r2SCAN+rVV10 gives interstitial F at the coincidence interface of Si-terminated CoSi2(111) with two sheets of graphene (most stable interstitial site, one solute atom per 1.10 nm², matched at 3:7 surface cells, rotated by 10.9°, graphene strained by 0.1% and 0.1%) (remark: not checked against measurements; an idealized interface, with no sites tried inside the graphene) a segregation energy from its most stable form, which pushes one Co off its site into an interstice, in bulk CoSi2 (negative if bound) of -2.67 eV. r²SCAN gives interstitial B at the Σ9 (221)[1-10] symmetric tilt grain boundary in fluorite CoSi2 (most stable interstitial site that displaces no host atom, one solute atom per 1.27 nm²) (remark: not checked against measurements; it's nearly two separate defects in one place) a segregation energy from its most stable form, which pushes one Co off its site into an interstice, in bulk CoSi2 (negative if bound) of 0.17 eV.